Computed values

We ran PBEsol on BaAu2SiS3Se (P1) (remark: doubtful) and found that its ε_∞ (isotropic average) is 7.253 and its mean long-wavelength refractive index is 2.693.

We ran r2SCAN on AlLa (Pm-3m) and found that its theoretical density is 4.974 g cm⁻³, its average nearest-neighbor distance is 3.301 Å, its unit-cell edge length a is 3.812 Å and its average distance from the Al site to its 8 nearest neighbors is 3.301 Å. Experimentally, AlLa (Cmcm) has a density of 5.145 g/cm³ (X-ray density).

When AgCu2AsO4 (No. 31) is calculated with MACE-MPA-0 (machine-learned potential), the K_0 is 72 GPa.

When Al3NP2 (No. 115) is calculated with r2SCANh, the V/N is 16.4 Å³ per atom.